Q: What does MACE-MPA-0 (machine-learned potential) give for CaCdZnSi2 in #119?
A: The bulk modulus is 57 GPa.

Q: What does PET-OMAD-S (machine-learned potential) give for InAl4AsSb4 in Imm2?
A: The bulk modulus is 51 GPa.